First-principles data

At the r²SCAN level, AgCu₂VSe₄ in P4̄2m, #111 shows an E_form of -0.5 eV/atom.

According to vdW-DF, MoCu3RuNi3 in Cm (remark: doubtful: it includes the strain energy of another functional's geometry) has a ΔE vs. Pmm2 order of -69.62 meV per atom.